Calculations on the atomic O adsorbate on the NiSi (010) facet terminated by both Ni and Si (a, b, c labelled so that b < a < c, 1.7 O atoms per square nanometre, lowest-energy site) with rev-vdW-DF2 (remark: this method missed its lab check on pure metals) yield a ΔE$_{ads}$ for H$_2$O(g) + * → O* + H$_2$(g) (negative if exothermic) of -1.16 eV.